DFT results

α-cristobalite SiO2(101) slab terminated by 4.9 single Si–OH groups per nm² of surface, etch step (*O)Si(CH3)3 + H2O(g) → *OH + Si(CH3)3(OH)(g) (H2O breaking the last Si-O back bond), 1.63 nm² cell; transition-state theory on RPBE//r2SCAN+rVV10 (remark: r2SCAN+rVV10 missed its lab check on barriers); log₁₀ of the barrier-crossing rate (s⁻¹ per free site) from the gas phase at 25 °C and 1 Torr -24.7; log₁₀ of the barrier-crossing rate (s⁻¹ per free site) from the gas phase at 250 °C and 1 Torr -13.7; log₁₀ of the barrier-crossing rate (s⁻¹ per free site) from the gas phase at 600 °C and 1 Torr -7.7
a-Al2O3 (7.2 OH/nm²), reaction O-H* + MoO2Br2 → O-MoO2Br* + HBr at a full inhibitor layer of aniline (bound by aniline + OH* → C6H6N* + H2O; 4.5 per nm²), less one molecule per cell,, 1.11 nm² cell, gas at 10 Pa; transition-state theory on r2SCAN+rVV10 (remark: not checked against measurements; from a constrained structure, not a true saddle; one patch of a glass that a learned potential made; the products lie above the transition state; the slab has a lower form; with estimated vibrations); lg(r_net / s⁻¹) per site, competing pathways excluded, T = 250 °C -5.3; lg(r_net / s⁻¹) per site, competing pathways excluded, T = 400 °C -4.2; lg(r_net / s⁻¹) per site, competing pathways excluded, T = 550 °C -3.6